[HSE06 hybrid DFT] monoclinic NiP2 (C2/c, no. 15), (100) surface, outermost layer P, subsurface Ni, from the bulk band edges: ionization energy = 5.69 eV
[HSE06 hybrid DFT] MgZn3S4 (Pm, no. 6), (001) surface, outermost layer ZnS, subsurface ZnS and ZnS, from the bulk band edges: ionization energy = 7.03 eV